When a substitutional Cl impurity at the Se site (ClSe) in monoclinic Ge2TeSe in Pm is calculated with a hydrogen-like model (on r2SCAN+rVV10's band mass) (remark: a hydrogen-like estimate), the HSE06 ionization energy of the deepest defect level, measured from the nearer band edge is 0.00 eV and the EC − ED for Cl (HSE06) is 0.00 eV.
We ran DFT-PBEsol on rhombohedral Sc3S2 in R-3m and found that its net magnetization is 0.0 μ_B/atom.
When tetragonal Eu4Sb2O in I4/mmm is calculated with r2SCAN+rVV10, the shear modulus is 32 GPa and the Young's modulus E is 80 GPa.
When a F interstitial (F_i) in rhombohedral Mn3C2 in R-3c is calculated with DFT (r2SCAN), the ΔV on adding one F atom is 9.1 Å^3 and the ΔM_tot of the cell on adding one F atom is 1.56 μ_B.
We ran DFT (r2SCAN) on rhombohedral Na9ScMo6O24 in R-3 and found that its formation energy per atom is -2.3 eV per atom.
When cubic La2Sn2O7 (110) in Fd-3m is calculated with the study of adsorption in HSE06 (starting from r2SCAN's structures), the DFT-HSE06 adsorption energy of atomic hydrogen is -1.41 eV.
When monoclinic Cs2Bi4Se7 (001) in P21/m is calculated with DFT (r2SCAN), the E_vac − E_VBM is 5.5 eV.
We ran DFT-PBEsol on the (110) surface of Zr4TaAl3 in I4/mcm and found that its surface energy per unit area is 2.0 J/m2.
When rhombohedral Ba3(AsO4)2 in R-3m is calculated with DD-RSH-CAM with spin-orbit coupling, the calculated excess of the smallest direct bandgap over the fundamental bandgap at the DD-RSH-CAM level is 0.21 eV.
We ran r2SCANh on tetragonal BaTe3 in P-421m and found that its calculated Eg is 1.6 eV.
When orthorhombic ScInO3 in Ibca is calculated with DFT (r2SCAN), the high-frequency dielectric constant ε∞ (r2SCAN) is 4.20.
We ran DFT (r2SCAN) on monoclinic Ba4PtSn11O16 in Pm and found that its density ρ is 6.08 g/cc, its E_hull (compound itself excluded from the hull) is 185 meV/atom and its crystal binding energy relative to isolated atoms is 4.72 eV per atom.
When tetragonal CTe2 in I-42d is calculated with r2SCAN+rVV10, the density ρ is 6.02 g/cc, the crystal binding energy relative to isolated atoms is 3.30 eV per atom and the N(EF) is 0.063 per eV per atom.
When the (011) surface of Lu3Cu4Sn4 in Immm is calculated with RPBE, the Ead of O using RPBE is -0.916 eV, the DFT-RPBE OOH adsorption energy is 2.33 eV and the RPBE adsorption energy of O relative to that of OOH is -3.25 eV.
When orthorhombic Sr3Pd4Sb4 in Immm is calculated with r2SCAN+rVV10, the net magnetization is 0.0 μ_B/atom.
We ran DFT (r2SCAN) on Ce2ZrO6 in P-3m1 and found that its formation energy per atom is -3.7 eV per atom.